{"formula": "orthorhombic Ta₄Mn₃Co", "sg": "#47", "xc": "DFT-r2SCAN", "closest Ta–Mn contact distance [Å]": 2.63, "closest Ta–Co contact distance [Å]": 2.64}
{"formula": "rhombohedral MnAgAu₄Al₂", "sg": "#166", "xc": "DFT-r2SCAN", "closest Mn–Au contact distance [Å]": 2.67, "closest Au–Al contact distance [Å]": 2.71, "closest Ag–Au contact distance [Å]": 2.81}
{"formula": "monoclinic K₂Cu₄Am₄S₉", "sg": "#12", "xc": "DFT-r2SCAN", "closest Cu–S contact distance [Å]": 2.32, "closest Am–S contact distance [Å]": 2.69, "closest K–S contact distance [Å]": 3.19}
{"formula": "monoclinic C₆H₁₄Mo₂N₂O₈S₄Zn", "sg": "#4", "xc": "r2SCAN+rVV10", "closest Zn–O contact distance [Å]": 2.01, "closest Mo–S contact distance [Å]": 2.32}
{"formula": "orthorhombic Li₂MgTeSe₄", "sg": "#74", "xc": "DFT-r2SCAN", "closest Mg–Se contact distance [Å]": 2.75, "closest Li–Se contact distance [Å]": 2.77, "closest Te–Se contact distance [Å]": 2.78}
{"formula": "orthorhombic Ba₂BiMnSe₅", "sg": "#36", "xc": "r2SCAN+rVV10", "closest Mn–Se contact distance [Å]": 2.40, "closest Bi–Se contact distance [Å]": 2.71, "closest Ba–Se contact distance [Å]": 3.25}
{"formula": "monoclinic La₆Bi₂PTe₃", "sg": "#12", "xc": "r2SCAN+rVV10", "closest La–P contact distance [Å]": 2.97, "closest La–Te contact distance [Å]": 3.21, "closest La–Bi contact distance [Å]": 3.22}
{"formula": "tetragonal LaPt₂SnSi", "sg": "#129", "xc": "DFT-r2SCAN", "closest Pt–Si contact distance [Å]": 2.38, "closest Pt–Sn contact distance [Å]": 2.77, "closest La–Pt contact distance [Å]": 3.29}